Simulation summary

Crystal & System & Functional & Remark & log K value for the reaction at 25 °C \\
\hline
the aqueous equilibrium [Zr(OH)4(H2O)2] + C2H6O2 ⇌ [Zr(C2H5O2)(OH)3(H2O)] + 2 H2O & ligand, in any protonation state: ethylene glycol & r2SCAN-D4/SMD//B3LYP-D4 with 12 explicit outer waters & not checked against measurements, and ωB97M-V/SMD's mean absolute error on binding constants is 1.8 log units & 1.3 \\
substitution step from [Ge(OH)5]⁻ to [Ge(C3H2O4)(OH)3(H2O)]⁻ in water (C3H4O4 consumed, H2O released) & ligand, in any protonation state: malonate & r2SCAN-D4/SMD//B3LYP-D4 with 12 explicit outer waters & not checked against measurements, and ωB97M-V/SMD's mean absolute error on binding constants is 1.8 log units & 5.9 \\